DFT results

Crystal & Space group & Theory & Remark & Result \\
\hline
Hf$_2$Pt$_2$GaSb & I-42d, No. 122 & mTASK & - & hole mass (harmonic mean over directions) 0.338 m_e \\
InGa$_2$Al$_2$Sb$_5$ & I-4m2, No. 119 & r2SCAN+D3(BJ)-ATM+SOC & - & hole mass (harmonic mean over directions) 0.096 m_e \\
KFeF$_6$ & R-3m, No. 166 & r2SCAN+rVV10 & - & hole mass (harmonic mean over directions) 3.446 m_e; largest spin moment on one atom 2.400 μB \\
GaBP$_2$ & R3m, No. 160 & DFT (LDA) & doubtful: the gap is so narrow that the bands may be inverted & hole mass (harmonic mean over directions) 0.261 m_e \\
LaTeO$_3$F & P-1, No. 2 & DFT-PBEsol & - & hole mass (harmonic mean over directions) 1.559 m_e; shear modulus (Hill average) 16.17 GPa; Young's modulus (Hill average) 40.75 GPa; highest zone-centre vibration of the computed cell 760.0 cm⁻¹; Poisson's ratio (Hill average) 0.260; longitudinal speed of sound in a polycrystal 3.223 km/s \\
RbLiTa$_2$O$_6$ & Pmm2, No. 25 & DFT-PBEsol & doubtful & hole mass (harmonic mean over directions) 1.717 m_e \\
SrAgAsO$_4$ & Cmcm, No. 63 & DFT-PBEsol & - & hole mass (harmonic mean over directions) 1.441 m_e; shear modulus (Hill average) 24.57 GPa; Young's modulus (Hill average) 67.32 GPa; Poisson's ratio (Hill average) 0.370; longitudinal speed of sound in a polycrystal 4.738 km/s; transverse speed of sound in a polycrystal 2.153 km/s \\
KCd2InTe4 & I-42m & DFT-r2SCAN & - & hole mass (harmonic mean over directions) 0.391 m_e; highest zone-centre vibration of the computed cell 171.2 cm⁻¹ \\